Computed values

Within HSE06, an O vacancy near the Si(001)/nitrided SiO2 interface (0.9 Å on the Si side of interface 1, site bonded to 2 Si atoms) (remark: one site in one model; this method missed its lab check) is found to have an isotropic Si-29 hyperfine coupling of the atom with the most spin (charge state -1) of -315.4 MHz.